Within HSE06 hybrid DFT, AlZnSbS (R3m, No. 160) is found to have a calculated band gap of 0.65 eV.

YLaCN2O2 (P3m1, No. 156) (under 15 GPa) was studied in r2SCAN meta-GGA, where its lowest optical phonon at the zone centre (negative if imaginary) equals 97.44 cm⁻¹.